We ran transition-state theory on HSE06-D3(BJ)//r2SCAN+rVV10 on the reaction O-H* + HfCl4 → O-HfCl3* + HCl at a full inhibitor layer of 2,2,6,6-tetramethyl-3,5-heptanedione (enol) (bound by Hthd + OH* → C11H19O2* + H2O; 1.4 per nm²), less one molecule per cell, on amorphous SiO2 surface bearing 4.1 OH groups per nm² (A = 1.45 nm², P = 10 Pa) (remark: not checked against measurements; one patch of a glass that a learned potential made; the slab has a lower form; with estimated vibrations) and found that its lg(r_net / s⁻¹) per site, competing pathways excluded, T = 150 °C is 4.2, its lg(r_net / s⁻¹) per site, competing pathways excluded, T = 250 °C is 4.1 and its lg(r_net / s⁻¹) per site, competing pathways excluded, T = 350 °C is 4.1.